Computed values

When a free-standing 2D crystal of vanadium(IV) selenide (uniaxial Δa/a$_{0}$ = +1%, with a the shortest lattice vector) is calculated with PBEsol (remark: not the ground state), the work function is 5.05 eV.
When a free-standing 2D crystal of NbMoSe$_{2}$Te$_{2}$ is calculated with r2SCAN+rVV10 (remark: doubtful), the work function is 5.16 eV.
When a sheet of MoVS4 is calculated with PBEsol, the work function is 5.97 eV.
When a free-standing 2D crystal of ordered Zr$_{0.5}$Ti$_{0.5}$Te$_{2}$ is calculated with PBEsol, the work function is 4.91 eV.
We ran PBEsol on a sheet of PdNb2S6 and found that its work function is 5.70 eV.
We ran PBEsol on a free-standing 2D crystal of copper tin oxide CuSnO$_{2}$ (remark: doubtful) and found that its work function is 4.97 eV.
We ran LDA on a sheet of ZrSnSe3Te (+3% biaxial strain in its plane) (remark: doubtful) and found that its work function is 5.81 eV.
When a sheet of HfZrNb2Se8 is calculated with PBE, the work function is 5.02 eV.
We ran PBEsol on a free-standing 2D crystal of GeSSe (remark: doubtful) and found that its work function is 5.90 eV.
When a free-standing 2D crystal of VSnS$_{2}$Se$_{2}$ (+1.5% in-plane uniaxial strain perpendicular to the shortest lattice vector, other dimensions fixed) is calculated with AM05, the work function is 5.55 eV.
We ran r²SCAN on a free-standing 2D crystal of vanadium trichloride and found that its work function is 6.29 eV.
We ran r²SCAN on a sheet of TaWSe4 (+0.75% biaxial strain in its plane) and found that its work function is 5.45 eV.